1. Hg2Zn2(SO4)3 (Cmcm): DFT-HSE06 calculated least direct gap 3.85 eV